DFT results

Within CCSD(T) with measured sublimation enthalpies, the reaction IrF6(g) + 3/4 Si2H6(g) → Ir(s) + 3/2 SiF4(g) + 9/4 H2(g) is found to have a reaction enthalpy at 298 K of -16.25 eV.
Within ωB97M(2) with measured sublimation enthalpies, the reaction Rh(EtCp)(CO)2(g) + 5/4 O2(g) → Rh(s) + cyclo[C(CHCH3)CHCHCHCH](g) + 2 CO2(g) + 1/2 H2O(g) (remark: the same calculation in ωB97M-V missed its lab check) is found to have a reaction enthalpy at 298 K of -4.84 eV.
Within ωB97M-V with measured sublimation enthalpies and rev-vdW-DF2's formation energy of the solid, the reaction Co(acac)3(g) + 2 SiH3N(CH3)2(g) → CoSi2(s) + 2 HN(CH3)2(g) + 2 CH3CCH(g) + 3 CH2CO(g) + 3 CO(g) + 11/2 H2(g) (acac: acetylacetonate) (remark: this method missed its lab check) is found to have a reaction enthalpy at 298 K of 9.81 eV.
Within ωB97M(2) with measured sublimation enthalpies, the reaction MoH2Cp2(g) + 10 HCOOH(g) → Mo(s) + 20 CO(g) + 16 H2(g) (remark: the same calculation in ωB97M-V missed its lab check) is found to have a reaction enthalpy at 298 K of 14.05 eV.
Within ωB97M(2) with measured sublimation enthalpies, the reaction Ru(dmbd)(CO)3(g) + 3 HCHO(g) → Ru(s) + CH3CCH(g) + 3 C2H4(g) + 3 CO2(g) (dmbd: 2,3-dimethylbutadiene) (remark: the same calculation in ωB97M-V missed its lab check) is found to have a reaction enthalpy at 298 K of 0.03 eV.
the reaction 3 Rh(acac)(CO)2(g) + 4/3 Si3H8(g) → Rh3Si4(s) + 3 CH3CCH(g) + 3 CH2CO(g) + 6 CO(g) + 23/6 H2(g) + 3 H2O(g) (acac: acetylacetonate) was studied in ωB97M-V with measured sublimation enthalpies and rev-vdW-DF2's formation energy of the solid (remark: this method missed its lab check), where its reaction enthalpy at 298 K equals 2.95 eV.
Within ωB97M(2) with measured sublimation enthalpies and rev-vdW-DF2's formation energy of the solid, the reaction 2 PtCl2(CO)2(g) + 2 SiH2I2(g) → Pt2Si(s) + SiCl4(g) + 4 CO(g) + 2 H2(g) + 2 I2(g) (remark: the same calculation in ωB97M-V missed its lab check) is found to have a reaction enthalpy at 298 K of -1.58 eV.
the reaction Ni(dmap)2(g) + 1/2 Si2H6(g) → NiSi(s) + 2 CH3N(CH3)CH2C(CH3)O(g) + 5/2 H2(g) (dmap: 1-dimethylamino-2-propoxide) was studied in ωB97M(2) with measured sublimation enthalpies and rev-vdW-DF2's formation energy of the solid (remark: the same calculation in ωB97M-V missed its lab check), where its reaction enthalpy at 298 K equals 0.34 eV.
Within ωB97M-V with measured sublimation enthalpies and rev-vdW-DF2's formation energy of the solid, the reaction 3 MoI4(g) + 1/2 Si2Cl6(g) + 3/2 H2(g) → Mo3Si(s) + 6 I2(g) + 3 HCl(g) (remark: this method missed its lab check) is found to have a reaction enthalpy at 298 K of 1.00 eV.
Within ωB97M(2) with measured sublimation enthalpies and rev-vdW-DF2's formation energy of the solid, the reaction 2/3 Ru3(CO)12(g) + 3/2 Si2H6(g) → Ru2Si3(s) + 8 CO(g) + 9/2 H2(g) (remark: the same calculation in ωB97M-V missed its lab check) is found to have a reaction enthalpy at 298 K of 1.10 eV.
Within ωB97M-V with measured sublimation enthalpies and rev-vdW-DF2's formation energy of the solid, the reaction Nb(N(CH3)2)5(g) + 2 SiH4(g) → NbSi2(s) + 5 HCN(g) + 13/2 H2(g) + 5 CH4(g) (remark: this method missed its lab check) is found to have a reaction enthalpy at 298 K of 2.32 eV.
the reaction RhH(PF3)4(g) + 2 Al(CH3)2Cl(g) → RhAl(s) + Al(CH3)Cl2(g) + 4 PF3(g) + 2 CH3(g) + CH4(g) was studied in ωB97M(2) with measured sublimation enthalpies and rev-vdW-DF2's formation energy of the solid (remark: the same calculation in ωB97M-V missed its lab check), where its reaction enthalpy at 298 K equals 3.11 eV.